First-principles data

| compound | symmetry | case | theory | remark | result |
|---|---|---|---|---|---|
| reaction Mo((CH3)3CN)* → Mo(CH3C(CH2)(CH3)N)* + H* on Si-terminated Mo5Si3(110) | - | - | RPBE//rev-vdW-DF2 | this method puts whole depositions too far uphill | reaction energy E_rxn, non-interacting separate adsorbates 0.10 eV |
| hydrogen interstitial defect in a-In-Ga-O, In/Ga = 1/5 | - | simulation cell of 180 atoms, sample ID 4 | DD-PBE0 + transition-state theory with r2SCAN prefactors | a learned potential made the glass; the activation energy is too high, to judge by measurements | log10 of the defect diffusivity in cm²/s, charge +1, 100 °C -19.7; log10 of the defect diffusivity in cm²/s, charge +1, 200 °C -15.7; log10 of the defect diffusivity in cm²/s, charge +1, 300 °C -13.1; log10 of the defect diffusivity in cm²/s, charge +1, 400 °C -11.3 |
| cleavage of adsorbed CH₃CCH₂ into adsorbed CH₃CCH and one H adatom on the Si-terminated (021) face of TiSi₂ in the C49 structure (lattice constants ordered a < c < b) | - | - | rev-vdW-DF2 | not checked against measurements | reaction energy E_rxn, non-interacting separate adsorbates -0.04 eV |
| wurtzite AlN | P63mc | Zn on Al's site, in the growth that favours it most, with chemical potentials relative to the elements of 0 eV for Zn and -2.23 eV for Al | r2SCAN with HSE06 band edges + a polaron self-interaction correction | not checked against measurements | formation energy at the VBM for charge state 0 2.56 eV |
| single Ir atom on free-standing pristine h-BN monolayer | - | at the saddle point for penetration through the sheet | r2SCAN+rVV10 | - | energy required to deform the sheet 13.68 eV |
| V_O near the SiO₂/GaN(1-100) interface | - | site in the amorphous SiO₂ film, 0.7 Å off interface 2, bonds to 1 gallium and 1 silicon | HISS | one site in one model; not converged with the cell's size; the same calculation in HSE06 missed its lab check | defect transition level (+2/0) above EV of GaN 1.84 eV |
| gas-phase dissociative ionization e⁻ + Si(OMe)3(O2CH) → Si(OMe)2(O2CH)⁺ + OCH3 + 2 e⁻ | - | - | PBE0-D3(BJ)//ωB97X-D3(BJ) | not checked against measurements | thermochemical reaction threshold ΔE(0 K) 10.78 eV |
| amorphous Al₂O₃ with 7.2 OH/nm² | - | reaction O-[C3H9Si]* + MoO2Cl2 → O-MoO2Cl* + [C3H9Si]Cl at a full inhibitor layer of (diethylamino)trimethylsilane (bound by SiMe3(NEt2) + H* → SiC3H9* + C4H11N; 2.7 per nm²), less one molecule per cell,, supercell area of 1.11 nm² | r2SCAN+rVV10 | one patch of a glass that a learned potential made; the slab has a lower form | TS bond length of the reacting Si–Cl pair 2.38 Å; TS bond length of the reacting Mo–O pair 1.94 Å; TS bond length of the reacting Si–O pair 2.08 Å; TS bond length of the reacting Mo–Cl pair 2.56 Å |
| NH₃-assisted hydrolysis of the Si–O bond in the SiO₂ cluster model Si(OH)₃-OSi(OH)₃ in aqueous solution | - | extra explicit waters: 3, etchant: 1 M, mechanism: associative | LC-ωPBE-D3(BJ)/SMD//B3LYP-D4 | this method missed its lab check | maximum Gibbs energy rise from the reactants or any minimum to a later transition state at 25 °C 56.8 kJ/mol; log₁₀(k_TST/s⁻¹) per bond (25 °C, [etchant] = 1 M) 2.8 |
| C-type yttrium(III) oxide | - | Oᵢ, charge -1, spin 1/2, about C1 symmetry, nucleus: Y with 7 O at 2.29 to 2.40 Å, 2.36 Å from the atom with the most spin | DD-PBE0 on HSE06 geometries | this charge is never the stable one | Voronoi spin population of the atom -0.003 electrons |
| amorphous mixed oxide of indium, gallium and zinc in the atomic proportions 2:2:1 | - | O atom (of a hydroxyl; neighbours Zn at 2.00 Å (which has 4 O), In at 2.18 Å (6 O); H at 0.976 Å; 0.98 Å from the defect) at interstitial H (charge +1; as a hydroxyl; nearest metals Zn at 2.4 Å, Zn at 2.4 Å, In at 2.7 Å, In at 3.4 Å and Ga at 3.5 Å), 1 eV broadening, energies calibrated against the measured ZnO peak | LAK with a full core hole on r2SCAN geometries | not checked against measurements; a learned potential made the glass | O K-edge absorption intensity at the top of peak 1 of 3 (as a cross section) 1.25 Mb; O K-edge absorption cross section at the 2nd of 3 peaks 1.18 Mb; O K-edge NEXAFS cross section at the 3rd of 3 maxima 0.42 Mb |
| amorphous SiO2 with 4.1 OH per nm² | - | MoF6 adsorbed on a full inhibitor layer of butylphosphonic acid (bound by BuPO3H2 + OH* → PC4H10O3* + H2O; 3.4 per nm²), less one molecule per cell,, 1.45 nm² cell | r2SCAN+rVV10 | one patch of a glass that a learned potential made; the slab has a lower form | shortest distance from the molecule's Mo to an inhibitor's O 2.08 Å; Δz of the precursor's Mo from the undisturbed layer's top heavy atom, positive above it -3.2 Å; net Bader charge on the adsorbed molecule -0.29 e |
| Mg3Au | P-3c1 | r2SCAN structure | LAK | - | ⟨vF⟩ 9.89 ×10⁵ m/s |
| bare Cu(111) | - | reaction RuCp2 → C10H9Ru* + H* (by C-H scission; RuCp2 = bis(cyclopentadienyl)ruthenium) at a full inhibitor layer of 3-hexyne (bound by hexyne → C6H9* + ½ H2; 2.7 per nm²), 1.48 nm² cell, gas at 10 Pa | transition-state theory on r2SCAN+rVV10 | not checked against measurements; an unconfirmed saddle; assumes that the H is carried off; the inhibitors move aside, over an unknown barrier; with estimated vibrations | log10 of the site-normalized net reaction rate in s⁻¹ at 150 °C, with competing channels neglected -14.4; log10 of the site-normalized net reaction rate in s⁻¹ at 250 °C, with competing channels neglected -11.6; log10 of the site-normalized net reaction rate in s⁻¹ at 350 °C, with competing channels neglected -9.7 |
| monoclinic (P21/c) ZrO2 with Sr on 6.25% of the cation sites and Mo on 6.25% of the cation sites | - | stress-free, one quasi-random Zr28Sr2Mo2O64 cell | r2SCAN+rVV10 | not checked against measurements | bulk modulus (Voigt–Reuss–Hill average) 137 GPa; VRH shear modulus 81 GPa |
| Al/Ta co-doped orthorhombic Pbcn HfO₂ with 3.12% Al and 3.12% Ta on the cation sites | - | zero pressure, one Hf₃₀AlTaO₆₄ SQS | r2SCAN meta-GGA | not checked against measurements | pseudocubic short-axis length 4.885 Å; intermediate pseudocubic lattice constant 5.200 Å; maximum pseudocubic lattice parameter 5.721 Å |
| NiGe2 | Cmce | r2SCAN structure, axes c < b < a | r2SCAN + Boltzmann transport with a constant relaxation time | this method missed its lab check on Hall coefficients for a constant mean free path | ordinary Hall effect (OHE) coefficient in a weak a-axis magnetic field at 295 K (negative for electrons) 3.60 ×10⁻¹⁰ m³/C; ordinary RH at 295 K (H ∥ b, low-field limit, negative if electron-like) -0.962 ×10⁻¹⁰ m³/C; low-field ordinary RH (295 K, H ∥ c) -1.58 ×10⁻¹⁰ m³/C; ordinary ⟨RH⟩ (295 K, B → 0, orientation average) 0.355 ×10⁻¹⁰ m³/C |
| 4H-carborundum | - | O_C–B_Si pair, 4H host, C-sublattice h site and Si-sublattice k site, 0 charge state, spin-1/2, near-Cs symmetry | PBEsol on HSE06 geometries | - | spin population summed over all B atoms 0.20 electrons; spin population summed over all C atoms 0.24 electrons; spin population summed over all O atoms 0.03 electrons; spin population summed over all Si atoms 0.53 electrons |
| amorphous-phase InGaZnO₄ | - | O atom (bonded to 3 In and 1 Zn at 2.02 to 2.34 Å), melt-quench model no. 5, without defects | r2SCAN meta-GGA | such values missed their lab check; a learned potential made the glass | ¹⁷O NMR quadrupolar coupling parameter C_Q 2.14 MHz; asymmetry parameter of the nuclear quadrupole interaction 0.68 |
| amorphous mixed oxide of indium, gallium and zinc in the atomic proportions 3:2:1 | - | In atom (bonded to 5 O; 2.99 Å from the defect) at an O vacancy (charge +2; the missing O was bonded to 2 In and 1 Ga; nearest metals In at 2.2 Å, Ga at 2.3 Å, In at 2.6 Å, In at 3.0 Å and Ga at 3.4 Å) | HSE06 on r2SCAN geometries | such values missed their lab check, which had only other elements; a learned potential made the glass | ¹¹⁵In quadrupolar coupling constant C_Q 201 MHz |
| amorphous InZnO_x (In/Zn = 2/1) | - | Zn atom (neighbours O at 2.03, 2.04, 2.08 and 2.20 Å; H at 1.74 Å; nearest metal Zn at 2.87 Å; 1.74 Å from the defect) at an O vacancy holding one H (charge +1; as H on metal; the missing O was bonded to 2 In and 2 Zn; nearest metals In at 2.1 Å, Zn at 2.2 Å, Zn at 2.6 Å, In at 2.6 Å and Zn at 3.3 Å) | r2SCAN meta-GGA | such values missed their lab check; a learned potential made the glass | ⁶⁷Zn NMR quadrupolar coupling parameter C_Q -15.6 MHz; asymmetry parameter of the nuclear quadrupole interaction 0.53 |
| wurtzite GaN | P63mc | Pt on Ga's site, net spin 1 μB at charge +2 and 2 μB at charge +1 | DD-r2SCAN | such barriers missed their lab check, and real ones can be far lower | classical hole capture barrier at charge +1 from the configuration coordinate diagram 0.00 eV; hole capture barrier from Marcus theory (initial charge state +1) 0.00 eV |
| gaseous InBr2(PMe3) | - | name: dibromo(trimethylphosphine)indium | ωB97M-V//ωB97X-D3(BJ) | not checked against measurements | EA_adiab 2.63 eV |
| monoclinic hafnium dioxide | P2₁/c, no. 14 | Auᵢ | DD-RSH-CAM | a lower state may be missing; spin-orbit coupling matters here, and is left out; the carriers may be the host's own; less sure for a partly filled d or f shell; this method missed its lab check | trap level Et − Ev (1+/1-) 4.64 eV; trap depth Ec − Et (1+/1-) 2.15 eV |
| gaseous cyclo[C(CH2CH3)(SiCl3)CHCHCHCH] | - | 10 Pa in a N₂ background of 100 Pa | unimolecular rate theory on CCSD(T)//PBE0-D3(BJ) | the same calculation in ωB97M-V missed its lab check on main-group rates; faster routes may be missing | log10 of the upper limit to the total single-step unimolecular decomposition rate in s⁻¹ at 100 °C -20.5; log10 of the upper limit to the total single-step unimolecular decomposition rate in s⁻¹ at 200 °C -11.6; log10 of the upper limit to the total single-step unimolecular decomposition rate in s⁻¹ at 300 °C -5.9; log10 of the upper limit to the total single-step unimolecular decomposition rate in s⁻¹ at 400 °C -1.9; T(k_tot,upper = 0.01 s⁻¹) for one-step unimolecular decomposition 395 °C |
| gas-phase dissociation BHEt2⁺ → BHEt⁺ + C2H5 | - | - | ωB97M-V//ωB97X-D3(BJ) | not checked against measurements | 0 K dissociation energy 1.50 eV |
| an isolated pair of neutral Cr and Pt atoms | - | lowest electronic state found, the interaction energy over the bare nuclei's repulsion | scalar-relativistic r2SCAN | not checked against measurements; lacks spin-orbit coupling, which matters here | φ(r = 1.6 Å) 0.000286; φ(r = 1.8 Å) -3.27e-05; φ(r = 2 Å) -0.000173 |
| the gas-phase dissociation GaMe(OH) → Ga(OH) + CH3 | - | - | CCSD(T)//ωB97X-D3(BJ) | not checked against measurements | D_0 0.86 eV |
| YNi₂Ge₂ | I4/mmm, no. 139 | - | r2SCAN + spin-orbit coupling + Boltzmann transport | the same calculation in r2SCAN missed its lab check | a-axis phonon-limited resistivity at 673 K 66.8 μΩ-cm; c-axis phonon-limited resistivity at 673 K 35.2 μΩ-cm; direction-averaged phonon-limited resistivity at 673 K 51.4 μΩ-cm |
| the aqueous half-reaction [Ir(OH)5(H2O)]⁻ + e⁻ ⇌ [Ir(OH)5(H2O)]²⁻ | - | - | PBE0-D3(BJ)/SMD//B3LYP-D4 with no outer waters and a literature proton hydration energy | the same calculation in ωB97M-V/SMD missed its lab check; the method's mean absolute error on like measurements is 0.38 V | standard reduction potential vs. SHE -0.80 V |
| the reaction CH3OH* + F* → CH3O* + HF* on Mo(321) | - | - | rev-vdW-DF2 | not checked against measurements | reaction energy E_rxn, non-interacting separate adsorbates 0.40 eV |
| ruthenium monosilicide (RuSi) | Pm-3m, no. 221 | Ni_Si | RPBE + defect scattering theory | not checked against measurements; it's magnetic in only some functionals | residual resistivity per atomic percent in the dilute limit 30.6 μΩ cm per at.% |